DFT results

Within PBEsol+D3, the (110) AlAs surface (8.1 Å thin film) (remark: doubtful: it includes the strain energy of another functional's geometry) is found to have a specific surface energy of 0.98 J m-2. Within SCAN, the (110) surface of SnGeSe2 [Cmc21] (12.5 Å film) (remark: doubtful: it includes the strain energy of another functional's geometry) is found to have a specific surface energy of 0.16 J m-2.